DFT results

Calculations on SrRuPb2O6 (#148) with BLYP yield a ΔE_f of -1.55 eV/atom.
With HSE06, we obtain for Rh3PtAl4 (#47) a ΔE_f of -1.28 eV/atom.
Calculations on MoSnPb (Ima2) with PET-OMat-S (machine-learned potential) yield a ΔE_f of 0.23 eV/atom.
With vdW-DF3-opt1, we obtain for BaZnSnSi2 (I-4m2) (remark: doubtful: it includes the strain energy of another functional's geometry) a ΔE_f of -0.20 eV/atom.